First-principles data

Calculations on S diffusion along the Σ27 (115)[1-10] symmetric tilt grain boundary in fcc Cu with PBEsol (remark: the same calculation in r2SCAN missed its lab check) yield a migration barrier of the pair of substitutional S and a vacancy on Cu sites (along [1-10]) of 0.60 eV, a migration barrier of the pair of substitutional S and a vacancy on Cu sites (along [55-2]) of 0.68 eV, a migration barrier of the S interstitial or interstitialcy (along [1-10]) of 0.42 eV and a migration barrier of the S interstitial or interstitialcy (along [55-2]) of 1.38 eV.